Calculated properties

| compound | symmetry | functional | remark | formation energy [eV/atom] |
|---|---|---|---|---|
| Mn4 N1 O1 | No. 109 | optB86b-vdW | not the ground state; doubtful: it includes the strain energy of another functional's geometry | -0.4 |